Simulation summary

Crystal; System; Method; Remark; E_seg,FS (solute, bulk Mo substitutional site to TiN fracture surface, negative if bound) [eV]
Sn at the Mo(110)/TiN(111) coincidence interface with N-terminated TiN; 1 solute per 0.98 nm², 14:13 surface unit cell match, twist angle 0.8°, TiN strain 0.2% and -2.7%; r²SCAN; "not checked against measurements; an idealized interface, with no sites tried inside the TiN; the fracture surfaces are metastable"; -2.80